Computed values

Compound, Space group, Method, Bulk elastic modulus [GPa]
ScInAlN3, P3m1, PBEsol, 213
SnSi3, Fmm2, MACE-MPA-0 (machine-learned potential), 59
Na2K2HCl3, I4/mmm, PBEsol, 21
ordered Hf0.5Ti0.5N, P4/mmm, SevenNet-l3i5 (machine-learned potential), 273